First-principles data

Compound & Symmetry & System & Functional & Result \\
\hline
Hf$_{4}$CP$_{3}$ & Pmmm & - & MACE-MPA-0 (machine-learned potential) & lowest optical phonon at the zone centre (negative if imaginary) 51.68 cm⁻¹ \\
ordered WS$_{1.5}$Te$_{0.5}$ & Imm2 & - & PBE+D3(BJ) & longest distance from S to its first shell of neighbours 2.425 Å \\
vanadium oxymonochloride (VOCl) & - & ultrathin sheet & AM05 & work function 5.01 eV \\
Zr$_{2}$SnSrO$_{6}$ & P4/mmm & - & GGA-PBEsol & calculated band gap 2.86 eV \\